DFT results

Q: What does GGA-PBEsol give for Br6FeNaRb2 (space group Immm) (FM configuration)?
A: The volume is 30.8 Å³ per atom.

Q: What does MS-PBEl give for stannite-type CuMn2InSe4 (space group I-42m)?
A: The largest spin moment on one atom is 4.344 μB.

Q: What does r2SCAN+SOC give for CeInPt4 (space group F-43m) (+2% biaxial (001) strain at constant perpendicular cell length) (remark: doubtful: the average over energy may be far from the value at the Fermi level itself, and can even change the other way)?
A: The density of states within about 0.2 eV of the Fermi level is 0.981 states/eV per atom.

Task: estimate the GGA-PBEsol result for ZnSc2O (space group R-3m) (remark: without LO-TO splitting).
Answer: highest zone-center phonon 417 cm⁻¹

Q: What does PET-OMat-S (machine-learned potential) give for Fe2NNiZn (space group P4/mmm) (remark: without LO-TO splitting)?
A: The highest zone-center phonon is 633 cm⁻¹.

Task: estimate the MACE-MPA-0 (machine-learned potential) result for BiK5O5 (space group C2/m).
Answer: formation energy -1.32 eV per atom

Task: estimate the PET-OMat-S (machine-learned potential) result for Cd2SnSeTe2 (space group Immm).
Answer: shear modulus (Hill average) 20.67 GPa, Young's modulus (Hill average) 53.99 GPa, Poisson's ratio (Hill average) 0.306, longitudinal speed of sound in a polycrystal 3.339 km/s, transverse speed of sound in a polycrystal 1.766 km/s and elastic Debye temperature 192.9 K

Q: What does rSCAN give for K2NiF4-type HfO4Sr2?
A: The computed band gap is 4.29 eV.